DFT results

Formula	Space group	expt.	Method	Formation energy [eV/atom]
SiGe$_3$	Imm2, no. 44	-	r²SCAN	0.0
La$_2$Se$_3$ (lanthanum(III) selenide)	R-3c, no. 167	La2Se3 (I-43d): formation enthalpy -933.5 kJ/mol, or -1.935 eV/atom	SOGGA	-1.9